DFT results

With DFT (r2SCAN), we obtain for Ge2Pt3 (Cmcm, orthorhombic) a magnetization M of 0.0 μB per atom.
With DFT (r2SCAN), we obtain for GaZr2CS2 (P-3m1) a shear modulus of 63 GPa and an E of 149 GPa.
With DFT-PBEsol, we obtain for N5Pa4Zr (I4/m, tetragonal) a formation enthalpy of -1.8 eV atom⁻¹.
Calculations on AlCa2CoCr2O8 (P21/c, monoclinic) with DFT (r2SCAN) yield a bulk modulus B of 196 GPa.
Calculations on GaB2N3 (Cmc21) with hybrid DFT (HSE06) yield a cell volume per atom of 7 Å3/atom.
With hybrid DFT (HSE06), we obtain for SSe3W2 (Pnma, orthorhombic) a calculated VBM–CBM gap of 1.7 eV.
With hybrid DFT (HSE06), we obtain for InPO4 (Pnma) a magnetization M of 0.0 μB per atom.
Calculations on AsNa3Te3 (P213, cubic) with r²SCAN+rVV10 yield a theoretical density of 4.17 g cm⁻³, an energy relative to competing phases of 10 meV atom⁻¹ and a cohesive energy E_c of 2.71 eV atom⁻¹.
With DFT (r2SCAN), we obtain for Ga2InTi6 (C2/m, monoclinic) a cell volume per atom of 17 Å3/atom.
Calculations on KTi7C26S14 (P3) with r²SCAN+rVV10 yield a theoretical density of 2.46 g cm⁻³, an energy relative to competing phases of 26 meV atom⁻¹, a cohesive energy E_c of 6.50 eV atom⁻¹ and an electronic density of states at the Fermi level N(E_F) of 0.16 per eV per atom.
With PET-MAD, on structures that it relaxed and DFT didn't, we obtain for the (001) surface of Ni2PbV (I4/mmm, tetragonal) (remark: on (001), next to Ni and V) a dissociative adsorption energy of H2 with fragments on neighboring sites, relaxed and evaluated with a machine-learned potential of -0.50 eV.
Calculations on C11b tungsten disilicide with DFT (r2SCAN) yield a formation enthalpy of -0.3 eV atom⁻¹. When it is measured, the formation enthalpy is -94.1 kJ/mol (298 K).
With hybrid DFT (HSE06), we obtain for AlGa11O18 (Cm, monoclinic) a calculated VBM–CBM gap of 4.4 eV.
Calculations on IrLaO3 (Pnma, orthorhombic) with hybrid DFT (HSE06) yield a calculated VBM–CBM gap of 2.3 eV.
With rev-vdW-DF2, we obtain for Hf2PdSeTa2 (P4/nmm, tetragonal) a cell volume per atom of 19 Å3/atom.
Calculations on Ir13O26(O2) (P2/m) with DFT (r2SCAN) yield a formation enthalpy of -0.9 eV atom⁻¹.
With DFT (r2SCAN), we obtain for Al4GeIrScSi (R3m, rhombohedral) a cell volume per atom of 18 Å3/atom.
With DFT (r2SCAN), we obtain for AlFe3GeSi2 (Pmma, orthorhombic) a cell volume per atom of 12 Å3/atom.
Calculations on LaO(NO3) (R32) with hybrid DFT (HSE06) yield a calculated minimum direct band gap of 3.28 eV and a calculated band gap including spin-orbit coupling of 3.18 eV.
Calculations on the (110) surface of Ba3InO (Pm-3m) with RPBE (remark: on (110), next to Ba and In) yield a dissociation barrier of adsorbed N2 (RPBE) of 2.19 eV, a dissociative adsorption barrier of gas-phase N2 (RPBE) of 1.90 eV and a RPBE transition-state energy for N2 dissociation of 1.9 eV.
With DFT (r2SCAN), we obtain for the (010) surface of ZnBeAlPN4 (Pc) an ionization energy of 5.5 eV.
With r²SCAN+rVV10, we obtain for C3Sc3Ta (P21/m, monoclinic) a cell volume per atom of 14 Å3/atom.
Calculations on the (010) surface of CuGaO6SZn (Cc, monoclinic) with DFT (r2SCAN) yield an ionization energy of 6.0 eV.
Calculations on Zr14N19 (C2/m) with DFT (r2SCAN) yield a theoretical density of 5.80 g cm⁻³, an energy relative to competing phases of 47 meV atom⁻¹, a cohesive energy E_c of 6.91 eV atom⁻¹ and an electronic density of states at the Fermi level N(E_F) of 0.07 per eV per atom.
With DFT (r2SCAN), we obtain for Cs3KSn4P4 (P63mc) a bulk modulus B of 29 GPa.
With r²SCAN+U, we obtain for Mo3O13Rb7 (P-1, triclinic) a bulk modulus B of 22 GPa.
Calculations on the (111) surface of Pd5Se4 (P2) with the study of adsorption in BEEF-vdW (on RPBE's structures) yield a Bayesian error estimate σ for the adsorption energy of carbon (BEEF-vdW) of 0.22 eV, a BEEF-vdW uncertainty in the adsorption energy of CH3 of 0.17 eV and a Bayesian error estimate (BEEF-vdW) for the difference in carbon and CH3 adsorption energies of 0.36 eV.
Calculations on the (100) surface of HfO5Sr2Zn (Ima2, orthorhombic) with DFT (r2SCAN) yield an ionization energy of 5.3 eV.
Calculations on a neutral Cu vacancy in KCuHfTeSe2 (Cmcm) with r²SCAN+rVV10 yield a total magnetic moment change ΔM upon vacancy formation of 0.00 Bohr magnetons.
With r²SCAN+rVV10, we obtain for tantalum diselenide (R-3m, rhombohedral) a theoretical density of 8.45 g cm⁻³, an energy relative to competing phases of 17 meV atom⁻¹, a cohesive energy E_c of 5.50 eV atom⁻¹ and an electronic density of states at the Fermi level N(E_F) of 0.37 per eV per atom. Measurements on TaSe2 (2H, P63/mmc) find a density of 8.66 g/cm³.
Calculations on the (0001) surface of Re2C (P63/mmc) with DFT (r2SCAN) yield an E_vac − E_F of 5.9 eV.
Calculations on TiCo7Ga16 (I4/mmm) with DFT (r2SCAN) yield a cell volume per atom of 15 Å3/atom.